Computed values

Crystal; System; Method; Cell length a [Å]; c-axis length [Å]; Doped-site bond distance d_avg, averaged over the 12 nearest neighbours [Å]; Volumetric strain based on volume per atom [%]
tetragonal BaTiO3; calcium on the barium site, 1/8 substitution; DFT-r2SCAN; 3.964; 4.073; 2.806; -1.157